## amorphous ternary oxide containing gallium and zinc in a mole ratio of 1 to 1, O atom (neighbours Ga at 1.84 Å (which has 4 O), Ga at 1.86 Å (4 O), Ga at 1.94 Å (3 O); 3.18 Å from the defect) at an O vacancy (charge 0; the missing O was bonded to 2 Ga and 1 Zn; nearest metals Zn at 1.6 Å, Ga at 1.6 Å, Ga at 2.7 Å, Zn at 3.7 Å and Ga at 3.7 Å)
r2SCAN with a full core hole results
remark: such values missed their lab check; a learned potential made the glass
change in oxygen K-edge X-ray absorption onset energy from that of the same atom without the defect: -0.38 eV
O K-edge absorption centroid shift relative to the same atom without the defect: 0.02 eV

## an O vacancy near the interface of HfO2/SiO2 on Si(001), 3.6 Å into the amorphous HfO2 from interface 3, the second interface of SiO2 with HfO2, at a site bonded to 3 Hf
HSE results
remark: one site in one model; a metastable level; not converged with the cell's size; a lower structure may be missing; this method missed its lab check; includes rebonding
offset ΔQ of the potential energy minima in the configuration coordinate diagram, +2/+1: 19.2 amu^½ Å

## wurtzite AlN with O on 6.25% of the anion sites and compensating vacancies on 2.08% of the cation sites, (0001) film at +3% biaxial strain, Al47N45O3 cell, uniform polarization reversal through the layered hexagonal structure
GGA-PBEsol results
remark: not checked against measurements
transition-state energy for polarization switching, relative to the initial polar state: 165.1 meV per formula unit
energy of the switched state relative to the initial state, with the dopant sites unchanged: 0.0 meV per formula unit

## β-Si₃N₄ (P6₃/m), vanadium replacing Si, defects of charge +1, no scattering by free electrons or holes, mean over crystal directions
HSE06 (partly with r2SCAN force constants) + T-matrix and Boltzmann transport results
remark: the same calculation in r2SCAN missed its lab check on dopants that give free carriers; the defect's scattering is probably a little low; this method makes the pure crystal's conductivity far too high; a defect's relative effect may be much too large
defect concentration for a 10% reduction in lattice thermal conductivity at 300 K: 1.3e+19 per cm³
defect concentration for a 50% reduction in lattice thermal conductivity at 300 K: 1.9e+20 per cm³

## Zn₂SnO₄ (P₄₁₂₂) with Ge at 3.1×10²¹ cm⁻³ on 12.5% of Zn sites, uncharged dopants in a regular array, each next to 4 oxygen atoms, r2SCAN lattice as before doping, point symmetry 2 at the dopant, SOC ignored
TASK on r2SCAN geometries results
remark: not checked against measurements; another form is close in energy, and other methods may prefer it
computed mean energy of the Ge s level in the gap above the valence band edge: 2.16 eV
computed bottom of the Ge s level in the gap, above the valence band edge: 1.39 eV
computed top of the germanium s level in the band gap relative to the valence band maximum: 2.64 eV
filling of the Ge s level in the gap: 100 %
fraction of the Ge s level in the band gap residing on Ge: 32 %

## ZB GaAs, O-Sn pair (O_As–Sn_Ga), charge +1, spin 1/2, about C3v symmetry, nucleus: Ga with 4 As at 2.44 to 2.47 Å, 4.15 Å from the atom with the most spin, mean of 3 alike
r2SCAN on HSE06 geometries results
remark: this charge is never the stable one; the isotropic part lacks core polarization; in a test radical the isotropic part was over 25% off the all-electron value
isotropic hf interaction constant a of ⁶⁹Ga: 23.3 MHz
Ga-69 dipolar hyperfine constant A_dip (A∥ = A_iso + 2A_dip): 6.82 MHz

## adsorbate-free Ru(0001), band of the symmetric W-F stretch of F bonded to Ru and W (one mode per cell) at the reacting site before the step WF4* → WF3* + F* (earlier: WF6 dissociates at its bond to F, then the fragment gives F to the face), computational cell 1.0 nm² in area
r2SCAN+rVV10 results
remark: not checked against measurements
surface-normal component of the infrared intensity per cell: 1.6 km/mol

## bare Ir(111) substrate, ordered monolayer of the alcohol C18H38O (R-OH → RO* + ½ H2, R = octadecyl)
rev-vdW-DF2 results
remark: not checked against measurements; a thicker slab probably binds a little more strongly; a small difference, which magnifies errors
differential reaction energy per molecule from 3.93 to 4.49 molecules/nm² (negative = favorable): -0.9 eV
differential reaction energy per molecule from 4.49 to 5.24 molecules/nm² (negative = favorable): -0.7 eV

## wurtzite CdS (P63mc) with Cl on 2.78% of the S sites (5.5×10²⁰ cm⁻³), periodic array of neutral dopants, at the undoped r2SCAN+rVV10 lattice, no spin-orbit coupling
HSE06 on r2SCAN geometries results
remark: not checked against measurements
electron Fermi energy referenced to the conduction band edge: 0.955 eV

## V_N with H added near the fully strained Al₀.₂₅Ga₀.₇₅N/GaN(0001) interface, 1.0 Å into the Al0.25Ga0.75N from interface 1, the Ga face, (0001), of GaN against Al0.25Ga0.75N
HSE results
remark: one site in one model; one charge is only metastable; the passivant doesn't stay bonded at the defect; its depth differs with its charge; this method missed its lab check
+4/+2 trap level above the GaN valence band edge: -0.20 eV
+3/+2 trap level above the GaN valence band edge: -1.04 eV

## TiSi₂O₆ with an amorphous structure, one CO molecule
r2SCAN on r2SCAN+rVV10 geometries results
remark: not checked against measurements; a learned potential made the glass
5-cell median of the bottleneck energy on the easiest permeation path through the glass, relative to the permeant in vacuum: 1.21 eV

## substitutional Mo at the Co site 1.9 Å below the Co/Si-terminated CoSi₂(110) surface, Mo shifts off the site during geometry optimization
rev-vdW-DF2 results
remark: this method missed its lab check on pure metals; metastable, as the impurity lies lower away from the site
substitution energy of Mo for Co relative to solid Mo and ferromagnetic bulk Co: 1.82 eV

## clean InP(110) slab, surface In atom (bonded to 3 P, and to O of the adsorbate; 0.4 Å below the adsorbate-free surface's top heavy atom) beside reacted H2O2 (split into O (on P) and H2O (on In)), adsorbate coverage of 0.68 per nm²
PBEsol ΔSCF on r2SCAN+rVV10 geometries results
remark: its lab check passed, but had no case like this; its calibration, in a metal, may not carry over; other products may be lower
In 3d5/2 binding energy (referenced to the vacuum level of the adsorbate-free surface, calibrated to one measured line): 449.11 eV

## reaction Ni(CH2CHCH2)Cp(g) + 3 H2(g) → Ni(s) + 4 C2H4(g)
ωB97M-V with measured sublimation enthalpies results
remark: this method missed its lab check
ΔH_298K for the reaction: -1.00 eV

## 3C-SiC, Al-B pair (Al_Si–B_C), ground-state configuration in each charge state
r²SCAN results
remark: not checked against measurements
V_rel (q = 0): 8.2 Å3
slope of the defect formation energy versus biaxial strain in the (001) plane (tensile positive) for charge state 0: -158 meV/%
strain sensitivity of the defect formation energy under [110] uniaxial tensile stress, signed minimum over orientations (q = 0): -131 meV/%
dE_f/dε for uniaxial stress ∥ [110] (ε > 0 in tension, q = 0, max. over orientations): -37 meV/%

## transition state of the gas-phase protolysis Ni(CH2CHCH2)Cp + CH3CH2OH → Ni(CH3CH2O)Cp + CH3CHCH2, via the spin-triplet route
ωB97X-D3(BJ) results
H-C distance (forming bond): 1.42 Å
Mayer bond order between the bond-forming H and C atoms: 0.52

## MoF₃ on Si-precovered (17.7 nm⁻²), Si-terminated Mo₃Si(110), slab area 1.35 × 10⁻¹⁴ cm² per cell
optB88-vdW//rev-vdW-DF2 results
remark: the same calculation in rev-vdW-DF2 missed its lab check on clean surfaces; an adsorbed state may be short-lived; the search may have missed a lower arrangement of the layer
adsorption energy E_ads (negative = bound): -2.98 eV
adsorption energy difference from the bare surface (positive if weaker): 0.74 eV

## wurtzite AlN (P63mc), Si on Al's site next to Zn on Al's site, charge +1, spin 1/2, about C1 symmetry, nucleus: N with 3 Al at 1.85 to 1.89 Å and 1 Zn at 1.95 Å, 3.28 Å from the atom with the most spin
HSE results
¹⁴N A-tensor eigenvalue of smallest magnitude: -0.78 MHz
nitrogen-14 hyperfine interaction tensor eigenvalue with the middle absolute value: -0.84 MHz
¹⁴N HFC tensor principal value of greatest magnitude: 10.5 MHz
core polarisation term of the ¹⁴N isotropic HFCC: -3.66 MHz

## β-Ga₂O₃ (C2/m), Sn-Zn pair (Sn_Ga–Zn_Ga), charge +1, spin 1/2, on the Ga site with 4 O at a mean 1.84 Å and the Ga site with 6 O at a mean 2.00 Å, about Cs symmetry, nucleus: Sn with 6 O at 2.01 to 2.10 Å, part of the defect, 3.73 Å from the atom with the most spin
HSE results
spin density integrated over the atom's Voronoi cell: 0.000 electrons

## B3-type AlN with Fe at 4.17% cation-site occupancy, fully relaxed Al₄₆Fe₂N₄₈ supercell, one special quasi-random structure
r2SCAN+rVV10 results
remark: the same calculation in HSE06 missed its lab check
computed bandgap energy (counting any defect levels): 2.23 eV

## Ta₂N (P-31m), interstitial C, another low site, C next to 6 Ta, host N displaced off the lattice sites, 2.14 Å from the nearest ideal Ta site
r²SCAN results
remark: not checked against measurements; the lowest interstitial has a host atom off its site, which may take a high barrier to reach
energy relative to r2SCAN's most stable site (C next to 6 Ta, host N displaced off the lattice sites), without zero-point energy: 0.07 eV

## O-vacancy defect near the interface between Al₂SiO₅ and GaN(0001), 2.4 Å into the amorphous Al2SiO5 from interface 1, the Ga face, (0001), of GaN against Al2SiO5, total charge 0, reaction: Si-Si + H2 → Si-H + H-Si
r2SCAN+rVV10 results
remark: one path at one site in one model; not checked against measurements
reverse reaction barrier: 2.47 eV

## Al₇BN₈ (Cm), Ag replacing Al, ordered compound, not a random alloy, Wyckoff site 4b, 4 × N at d_avg = 1.90 Å
r2SCAN with HSE06 band edges results
remark: less sure for a partly filled d or f shell; may be too deep; a charge may not be stable; the host's gap may be too narrow
(2+/1+) CTL above the VBM: 0.99 eV
(2+/1+) CTL below the CBM: 4.10 eV
(1+/0) CTL above the VBM: 1.06 eV
(1+/0) CTL below the CBM: 4.02 eV

## Ta4N5 (I4/m), H trapped at a vacancy of Ta, H next to 1 N
r²SCAN results
remark: not checked against measurements
ZPE-uncorrected E_bind(H_i–vacancy) with attraction taken as positive: 1.16 eV
binding energy E_b between the vacancy and the H interstitial (zero-point vibrations included, positive if binding is favourable): 1.16 eV

## bromine-doped 2H-WSe₂ (P63/mmc) at a doping concentration of 2.0×10²¹ cm⁻³ (6.25% of Se sites), bulk layered material, ordered neutral dopants, lattice constants fixed at pristine r2SCAN+rVV10 values, SOC neglected
TASK on r2SCAN+rVV10 geometries results
remark: not checked against measurements
number of free electrons per dopant atom: 1

## isolated Sr atom on defective free-standing ML GaSe (one V_Se, upper face), at the transition state for crossing the sheet
r2SCAN+rVV10 results
energy cost of deforming the sheet: 4.81 eV

## the third transition state in the aqueous cleavage of the Si-O bond of Si(OSiH3)3-OH (a cluster model of SiO2) by water (helped by ethylenediamine), 3 further explicit waters, etchant at 1 mol/L, associative path; at this point: H transfer
ωB97M-V/SMD//B3LYP-D4 results
Wiberg bond order (WBO) of the silicon–oxygen bond to the leaving group: 0.42
IAO charge on the central Si atom: 1.84 e
partial charge on the leaving oxygen from intrinsic atomic orbital analysis: -0.76 e

## amorphous ternary oxide containing gallium and zinc in a mole ratio of 1 to 5, O atom (bonded to 1 Ga and 2 Zn; 3.67 Å from the defect) at an O vacancy (charge +2; the missing O was bonded to 2 Ga and 1 Zn; nearest metals Ga at 1.9 Å, Zn at 2.2 Å, Zn at 3.3 Å, Zn at 3.5 Å and Zn at 3.5 Å)
r²SCAN results
remark: not checked against measurements; a learned potential made the glass; includes a lasting rearrangement of the glass; without the cell's charged background, about 0.2 eV higher per unit of positive charge; with the core hole its sign may differ
initial-state oxygen 1s core-electron binding energy minus its mean value in the film without defects: -0.20 eV
change in the atom's initial-state O 1s binding energy on introducing the defect: -0.01 eV

## the reaction Ni(tmeda)Cl2* → Ni(CH3N(CH3)CH2CHN(CH3)CH3)Cl2* + H* on Ni/Si-terminated NiSi(010) (axes b < a < c), tmeda: tetramethylethylenediamine
rev-vdW-DF2 results
remark: this method missed its lab check; the surface itself rearranges; the path may rise further; a lower path, on which other bonds change too, may exist; it probably has a faster way to split; only an estimate, as no saddle converged; further bonds break past the saddle
barrier height from the adsorbed reactant to the transition state: 1.40 eV
transition-state energy relative to the gas-phase reactant: -1.57 eV

## t-phase HfO₂ (P42/nmc) with 6.25 cation % La filled layer by layer into adjacent cation planes stacked along [010] of the polar phase and compensating vacancies at 1.56% of the O positions, Hf₃₀La₂O₆₃ cell at its equilibrium lattice parameters
HSE results
remark: the same calculation in r2SCAN+rVV10 missed its lab check; the tetragonal cell is distorted, and is tetragonal only on average
⟨ε^S⟩, static relative permittivity: 27.9
lowest principal static κ at fixed strain: 23.2
intermediate principal static dielectric constant (strain-clamped): 26.9
largest principal static relative permittivity ε^S: 33.6

## fluorinated rutile SnO₂ (110) facet with 9.3 × 10¹⁴ F atoms/cm², ligand transfer F* + HCl → Cl* + HF, which hands Cl to a top Sn atom (originally bonded to 5 O and 1 F), periodic surface cell, 1.29 nm² in area
r2SCAN+rVV10 results
remark: sensitive to the slab's thickness
new Cl–Sn bond length in the product: 2.31 Å

## decomposition of adsorbed Zn(C₂H₅)₂ to adsorbed Zn(C₂H₅) and adsorbed C₂H₅ on Mo(110) with 8.0 preadsorbed Cl atoms per nm², slab area 1.12 × 10⁻¹⁴ cm² per cell
harmonic transition-state theory on RPBE//rev-vdW-DF2 results
remark: the saddle has no imaginary mode on a rigid slab; the layer rearranges into a higher form than its reference, and a lower one may exist; may be too fast, as any rise to the separated fragments isn't counted
log10 of the reactive sticking coefficient at 300 °C, neglecting site blocking by the layer: -20.8